{"compound": "ordered Mg0.5Zn0.5WN2", "space_group": "Imm2", "method": "N12", "remark": "doubtful: it includes the strain energy of another functional's geometry", "ΔH_mix relative to MgWN2 (P63/mmc) and ZnWN2 (P63/mmc) [meV/atom]": -1.645}
{"compound": "ordered Mg0.25Zn0.75WN2", "space_group": "C2/m", "method": "HSE", "remark": "doubtful: it includes the strain energy of another functional's geometry", "ΔH_mix relative to MgWN2 (P63/mmc) and ZnWN2 (P63/mmc) [meV/atom]": -1.299}